Simulation summary

Compound & Space group & Case & experimental value & Theory & Remark & Result \\
\hline
tetragonal ordered In$_{0.5}$Ga$_{0.5}$N & P$\bar{4}$m2 & +4.5% uniaxial strain parallel to [001] & - & PBEsol & - & minimum optical phonon frequency ω$_{min}$ at the Γ point (imaginary modes negative) 138.8 cm-1 \\
Cd3Se2Te & Immm & - & - & PBEsol & doubtful: it includes the strain energy of another functional's geometry & E$_{f}$ -0.37 eV atom⁻¹ \\
rhombohedral TaTiSi$_{2}$ & R$\bar{3}$m & +2% (0001) biaxial strain & - & MACE-MPA-0 (machine-learned potential) & - & total energy per atom referenced to zero strain 6.393 meV atom⁻¹; average in-plane stress (σ$_{xx}$ + σ$_{yy}$)/2 (tensile > 0) 3.074 GPa \\
YGa2AlN4 & P3m1 & - & - & PBEsol & - & orientationally averaged effective hole mass (harmonic average) 0.847 m_e \\
tetragonal WGeSi & I4mm & - & - & PBE & - & E$_{f}$ -0.11 eV atom⁻¹ \\
trigonal HfO$_{2}$ & P3$_{1}$21 & strained +1.5% in shear between [11$\bar{2}$0] and [1$\bar{1}$00] & - & PBEsol & - & average electron effective mass 0.61 m_e \\
trigonal Mn$_{6}$SSe$_{4}$Te & P3m1 & with the lattice vectors of Zn$_{6}$SSe$_{4}$Te & - & r²SCAN & - & N(E) within ~0.4 eV of E$_{F}$ 0.218 states/eV per atom; degree of spin polarisation around E$_{F}$ -25.73 %; highest spin magnetic moment among all atomic sites 4.426 μ_B \\
theta-TaN & - & +0.8% uniaxial strain parallel to [1$\bar{1}$00] & - & MACE-MPA-0 (machine-learned potential) & - & total energy per atom referenced to zero strain 1.133 meV atom⁻¹; applied uniaxial stress (σ > 0 for tension) 4.212 GPa \\
trigonal TiHgNSb & P3m1 & - & - & MS2 & doubtful & N(E) within ~0.2 eV of E$_{F}$ 0.119 states/eV per atom \\
tetragonal Zr$_{2}$TiHfO$_{8}$ & I$\bar{4}$2m & (001) in-plane biaxial strain of +2.25%, no out-of-plane cell relaxation & - & WC & - & calculated energy band gap 3.36 eV \\
monoclinic Pb$_{4}$S$_{2}$SeTe & Pm & - & - & rev-vdW-DF2 & doubtful & orientationally averaged effective hole mass (harmonic average) 0.362 m_e \\
ordered WS$_{0.5}$Se$_{1.5}$ & - & 2D sheet, uniaxial strain of +1% in the sheet plane, transverse to the shortest primitive vector & - & GFN1-xTB (tight binding) & - & average electron effective mass 0.45 m_e \\
tetragonal CrO & P4$_{2}$/mmc & - & - & r²SCAN & - & calculated energy band gap 1.51 eV \\
cubic ZrMgF$_{6}$ & - & pressure: 10 GPa & - & PBE & - & average volume per atom 14.7 Å3/atom \\
tetragonal Ni$_{3}$Co$_{3}$Mo$_{2}$ & P4mm & - & - & SevenNet-0 (machine-learned potential) & - & C$_{44}$ 98.67 GPa; ν$_{VRH}$ 0.363; polycrystalline P-wave velocity 6.030 km/s; polycrystalline transverse sound velocity 2.796 km/s; θ$_{D}$ from elastic constants 411.9 K \\
trigonal Mn$_{2}$Cr$_{2}$Sb$_{2}$O$_{9}$ & P$\bar{3}$c1 & - & - & PBE+U & - & cell length a 5.416 Å; cell length c 14.11 Å \\
L11 CoPt & R$\bar{3}$m & - & CoPt (P4/mmm): density 15.7 g/cm³ (permanent-magnet alloy, 76.7 wt% Pt) & PBEsol & - & density ρ 16.16 g/cc; average nearest-neighbour interatomic distance 2.621 Å; cell length a 2.665 Å; cell length c 12.73 Å; mean distance d$_{avg}$ of the 12 nearest atoms from the Co site 2.643 Å \\
trigonal ZnCdSeTe & P3m1 & -4.5% axial strain along [1$\bar{1}$00] at fixed cross-section & - & PBE & - & average nearest-neighbour interatomic distance 2.543 Å; minimum first-shell distance around Se 2.459 Å; maximum distance from Se to its first-shell neighbors 2.647 Å \\
triclinic BiSbAs$_{2}$O$_{10}$ & P$\bar{1}$ & -1% (100) biaxial strain & - & MACE-MPA-0 (machine-learned potential) & - & average volume per atom 14.5 Å3/atom \\
hexagonal Sn & P6$_{3}$/mmc & -0.8% (11$\bar{2}$0) biaxial strain & - & PBEsol & - & out-of-plane strain normal to (11$\bar{2}$0) 0.578 % \\
cubic Hg$_{4}$Pt & Im$\bar{3}$m & - & - & PBEsol & - & calculated energy band gap 0.00 eV \\
rhombohedral AlYN$_{2}$ & R3m & - & - & HSE06@PBE & - & calculated energy band gap 2.99 eV \\
HfNbW2O8 & C2/m & - & - & PBE & - & E$_{f}$ -2.33 eV atom⁻¹ \\
CsCl-type RuSi & Pm$\bar{3}$m & -3% uniaxial strain parallel to [001] & - & r²SCAN & doubtful & N(E) within ~0.2 eV of E$_{F}$ 0.111 states/eV per atom \\
tetragonal WNb & I4$_{1}$/amd & -2% (110) biaxial strain & - & PBE & - & D(E$_{F}$) 0.645 states/eV per atom; total energy per atom referenced to zero strain 14.49 meV atom⁻¹; average in-plane stress (σ$_{xx}$ + σ$_{yy}$)/2 (tensile > 0) -7.085 GPa \\
cubic CoSbS & P2$_{1}$3 & -2.4% (001) biaxial strain & - & MACE-MPA-0+D3(BJ) (machine-learned potential) & - & total energy per atom referenced to zero strain 19.09 meV atom⁻¹; average in-plane stress (σ$_{xx}$ + σ$_{yy}$)/2 (tensile > 0) -8.158 GPa \\
Ag5CuSn2 & Pm & +1% uniaxial strain along [010] & - & PBE & - & N(E) within ~0.4 eV of E$_{F}$ 0.266 states/eV per atom \\
tetragonal KGe$_{2}$Br$_{5}$ & I4/mcm & - & - & PBE & doubtful & average electron effective mass 0.39 m_e \\
14H-SiC & - & -0.75% (10$\bar{1}$0) biaxial strain & unstrained SiC (α, P63mc): electron mass 0.6 m_e (averaged effective mass) & PBE & - & average electron effective mass 0.46 m_e \\
tetragonal PbCu$_{2}$NP & P4/mmm & - & - & RPBE+D3 & - & N(E) within ~0.2 eV of E$_{F}$ 0.659 states/eV per atom \\
orthorhombic SiC$_{3}$ & Pmm2 & pressure: 4 GPa & - & PBE+D3(BJ) & - & cell length a 2.807 Å; unit-cell edge length b 5.988 Å; cell length c 5.080 Å; density ρ 2.494 g/cc; average nearest-neighbour interatomic distance 1.550 Å; minimum first-shell distance around C 1.339 Å \\
cubic BiTl$_{2}$Rb & Fm$\bar{3}$m & - & - & SevenNet-0 (machine-learned potential) & without LO-TO splitting & ω$_{max}$(Γ) 75 cm-1 \\